Cu₃Pr₃Sb₄ (space group I4̄3d) by DFT (r2SCAN) -> zz component of the Cu electric-field-gradient tensor in its principal axis system -0.28 ×10²¹ V/m², EFG asymmetry (Cu) 0.00, Cu NQCC (absolute value) 1.48 MHz, highest Cu NQR frequency 0.741 MHz, zz component of the Sb electric-field-gradient tensor in its principal axis system -18.0 ×10²¹ V/m², EFG asymmetry (Sb) 0.00
AgAl₄Ca (space group Cmcm) by DFT (r2SCAN) -> zz component of the Ca electric-field-gradient tensor in its principal axis system 1.68 ×10²¹ V/m², EFG asymmetry (Ca) 0.01, Ca NQCC (absolute value) 1.66 MHz, highest Ca NQR frequency 0.355 MHz, zz component of the Ag electric-field-gradient tensor in its principal axis system 1.65 ×10²¹ V/m², EFG asymmetry (Ag) 0.24